Computed values

The point defect Zr(Mg) in chalcopyrite magnesium silicon phosphide in I-42d, No. 122 (on 1 of 10 sublattice sites) was studied in WC, where its total magnetization of the cell equals 1.926 Bohr magnetons and its largest atomic spin magnetic moment equals 0.976 Bohr magnetons.